Calculated properties

compound & symmetry & theory & result \\
\hline
trigonal Eu3O(OH)4 & P-3m1 & r²SCAN+rVV10 & minimum oxygen–hydrogen bond distance d_min 0.96 Å; minimum europium–oxygen bond distance d_min 2.47 Å \\
monoclinic V3RuRh6 & P2_1/m & DFT-r2SCAN & minimum vanadium–rhodium bond distance d_min 2.59 Å; minimum vanadium–ruthenium bond distance d_min 2.62 Å; NN Rh–Rh separation 2.64 Å \\
orthorhombic Ca4InGeN2 & Amm2 & DFT-r2SCAN & minimum calcium–nitrogen bond distance d_min 2.36 Å; minimum indium–germanium bond distance d_min 2.86 Å \\
monoclinic Ba5Bi5O13 & C2 & DFT-r2SCAN & minimum bismuth–oxygen bond distance d_min 2.04 Å; minimum barium–oxygen bond distance d_min 2.64 Å \\
Ba10TiRu4O20 & Fmm2 & DFT-r2SCAN & minimum titanium–oxygen bond distance d_min 1.92 Å; minimum ruthenium–oxygen bond distance d_min 2.00 Å; minimum barium–oxygen bond distance d_min 2.70 Å \\
C16H12Cl2OS & P21 & r²SCAN+rVV10 & minimum carbon–hydrogen bond distance d_min 1.08 Å; minimum carbon–oxygen bond distance d_min 1.23 Å; NN C–C separation 1.35 Å; minimum carbon–chlorine bond distance d_min 1.74 Å; minimum carbon–sulfur bond distance d_min 1.74 Å \\
Sc5Co2PdIn2 & P4/mbm & DFT-r2SCAN & minimum scandium–cobalt bond distance d_min 2.51 Å; minimum scandium–palladium bond distance d_min 2.84 Å; minimum cobalt–indium bond distance d_min 2.98 Å \\
orthorhombic YbFeB4 & Pbam & DFT-r2SCAN & NN B–B separation 1.71 Å; minimum iron–boron bond distance d_min 2.19 Å; minimum ytterbium–boron bond distance d_min 2.53 Å \\
rhombohedral BiCmTe3 & R3m & r²SCAN+rVV10 & minimum bismuth–tellurium bond distance d_min 3.04 Å; closest curium–tellurium separation 3.04 Å \\
triclinic C8H17NSSi & P-1 & r²SCAN+rVV10 & minimum hydrogen–carbon bond distance d_min 1.08 Å; minimum nitrogen–carbon bond distance d_min 1.33 Å; minimum carbon–sulfur bond distance d_min 1.68 Å; minimum silicon–carbon bond distance d_min 1.87 Å \\
rhombohedral Cs3Be2Br8 & R-3m & r²SCAN+rVV10 & minimum beryllium–bromine bond distance d_min 2.18 Å; minimum cesium–bromine bond distance d_min 3.61 Å \\
rhombohedral LiTl2SbO6 & R3 & DFT-r2SCAN & minimum antimony–oxygen bond distance d_min 1.98 Å; minimum lithium–oxygen bond distance d_min 2.07 Å; minimum thallium–oxygen bond distance d_min 2.18 Å \\